a film of Ca$_3$VN$_3$(100) on aluminum nitride (11$\bar{2}$0) was studied in r2SCAN+rVV10, where its work of separation equals 1.80 J/m², its shortest distance across equals 1.94 Å and its interface dipole equals -2.62 eV. Within HSE, Zn8TeSe7 (F-43m) is found to have a calculated band gap of 2.13 eV. PtTe2 on MoTe2 was studied in r2SCAN+rVV10 with HSE06 band edges, where its electron barrier from the lower sheet into the upper equals -0.110 eV. a film of diiridium phosphide (111) on zinc oxide (0001)A was studied in r2SCAN+rVV10, where its shortest distance across equals 2.13 Å and its interface dipole equals -0.723 eV.